the aqueous cleavage of the Si-P bond of SiF3-PH2 (a cluster model of phosphorus-doped silicon) by F⁻ (extra explicit waters: 3, etchant: 1 M, mechanism: associative) was studied in ωB97M-V/SMD//B3LYP-D4 (remark: this method missed its lab check), where its Gibbs energy barrier at 25 °C (largest rise from the reactants or any minimum reached first) equals 59.2 kJ/mol and its log10 of the Eyring rate per bond in s⁻¹ (25 °C, 1 mol/L of etchant) equals 2.4.
Within r²SCAN+rVV10, Sr and Hf co-doped wurtzite GaN (12.5% and 12.5% of cation sites, respectively) (fully relaxed, one Ga36Sr6Hf6N48 SQS, uniform switching through the layered hexagonal (P6_3/mmc) structure) (remark: not checked against measurements) is found to have a switching barrier of 327.8 meV per formula unit, an energy of the reversed state relative to the start, with the dopants left in place of -5.7 meV per formula unit and a spontaneous polarization (half the charge switched along c) of 118.5 μC/cm².
the reaction SiH3Cl* → SiH3* + Cl* on Si-terminated MnP-type RhSi(011) (axes b < a < c) precovered with 8.8 Cl per nm² (1.58 nm² cell) was studied in RPBE//rev-vdW-DF2 (remark: the reactant is unbound in this method, so this means little), where its activation barrier from the adsorbed reactant equals 2.62 eV.
Within rev-vdW-DF2//r²SCAN+rVV10, F2 adsorbate on the (110) face of chlorinated rutile TiO2, 2.6 terminal Cl/nm² and 2.6 bridging Cl/nm² (molecular adsorption, coverage 0.87 nm⁻²) (remark: not checked against measurements; depends on the slab's thickness; at best metastable, as a reacted form is lower in r2SCAN+rVV10) is found to have an adsorption energy (negative if bound) of -0.27 eV.
The band of the C-O stretch of CO bonded to Mo (the lower in wavenumber of 2 such; 4 modes per cell) at the reacting site after the step Mo(CO)6 → Mo(CO)5* + CO* on uncovered (111) face of copper (cell covering 0.9 square nanometres) was studied in DFT-PBEsol (remark: such values missed their lab check in r2SCAN+rVV10; the product may have lower forms), where its harmonic wavenumber (intensity-weighted mean) equals 1986 cm-1.
A Zn atom (with a share of the trapped electrons; neighbours O at 1.97, 1.97 and 2.22 Å; nearest metal Zn at 2.36 Å; 2.2 Å from the defect) at interstitial H (charge -1; as a hydroxyl; nearest metals Zn at 2.2 Å, Zn at 2.5 Å, Zn at 2.6 Å, In at 2.8 Å and In at 2.9 Å) in amorphous In-Zn oxide (In:Zn = 1:2) was studied in HSE06 ΔSCF on r²SCAN geometries (remark: not checked against measurements; a learned potential made the glass; it may ionize in a larger cell; metals trap two of the electrons, and in HSE06 such forms are almost never as stable as charge +1; without the cell's charged background, about 0.2 eV higher per unit of positive charge), where its core-level Zn 2p binding-energy shift (relative to its element's mean in the defect-free film) equals -0.69 eV.
An O atom (bonded to H and C, and to Hf of the surface; donating 2 H bonds to O) of intact adsorbed 2,2,6,6-tetramethyl-3,5-heptanedione (enol) on hydroxylated monoclinic HfO2(-111), with 2.3 terminal OH and 2.3 bridging OH per nm² (coverage 0.57 per nm²) was studied in PBEsol ΔSCF on r²SCAN+rVV10 geometries (remark: not checked against measurements; at best metastable, as a reacted form is lower), where its core-level O 1s binding-energy shift (relative to O bonded to H and C in gaseous Hthd) equals 0.52 eV.
Within TASK on r²SCAN geometries, In2O3:I (Ia-3, [I] = 9.5×10²⁰ cm⁻³, 2.08% of O sites) (periodic dopants in charge state q = 0, undoped lattice parameters from r2SCAN, w/o SOC) (remark: not checked against measurements) is found to have a theoretical mean energy of the lowest impurity band in the gap (above the valence band edge) of 0.15 eV, a theoretical bottom of the lowest impurity band in the gap (above the valence band edge) of 0.12 eV, a theoretical top of the lowest impurity band in the gap (above the valence band edge) of 0.19 eV, a filling of the lowest impurity band in the gap of 100 %, a share on I of the lowest impurity band in the gap of 20 % and a share on I's neighbors of the lowest impurity band in the gap of 4 %.
Within RPBE, interstitial F at the Σ3 (111)[1-10] symmetric tilt grain boundary in fluorite NiSi2 (one segregated atom for every 0.88 nm² of boundary) (remark: not checked against measurements) is found to have a Rice-Wang change in the work of separation per solute atom (negative if embrittling) (solute at its most stable site on either fracture surface) of -2.35 eV.
Within r²SCAN-D4//ωB97X-D3(BJ), the gas-phase ion-pair formation e⁻ + Fe(CO)4(NMe3) → Fe(CO)4⁻ + NMe3⁺ + e⁻ (remark: not checked against measurements; the double hybrid and the other functionals disagree) is found to have a thermochemical threshold energy at 0 K of 6.16 eV.
One triplet O2 molecule in ZrO2 glass (single-cell bottleneck, center-to-nearest-atom distance 0.95 Å in the pristine glass, closest approach 2.18 Å between O and Zr) was studied in r²SCAN+rVV10 (remark: not checked against measurements; a learned potential made the glass; bonds of the glass change; the search can miss sites where the gas takes an electron or reacts; for the intact gas, which may also react with the glass; the gas reacts beyond the saddle; a structure isn't fully relaxed; the gas is partly an ion, which semilocal DFT favours; some of the gas's spin passes to the glass; the top is approximate, as no saddle converged), where its barrier to permeation (highest point of the easiest path through the glass, relative to the free gas) equals 3.04 eV, its barrier to diffusion (highest point of the easiest path through the glass, relative to the lowest site) equals 2.25 eV and its zero-point correction to the barrier to permeation equals 0.05 eV.
An In atom (neighbours O at 2.11, 2.13, 2.25, 2.26, 2.27 and 2.50 Å; nearest metal Ga at 3.10 Å; 4.33 Å from the defect) at an O vacancy holding one H (charge 0; as H on metal; the missing O was bonded to 4 Ga; nearest metals Ga at 1.7 Å, Ga at 2.0 Å, Ga at 2.1 Å, Ga at 2.1 Å and Ga at 3.3 Å) in amorphous In-Ga-O with In:Ga = 1:2 was studied in DFT (r2SCAN) (remark: a learned potential made the glass; this form is never the stable one in HSE06), where its net s spin on the atom (in its PAW sphere) equals 0.006 electrons, its net p spin on the atom (in its PAW sphere) equals 0.003 electrons and its net d spin on the atom (in its PAW sphere) equals 0.001 electrons.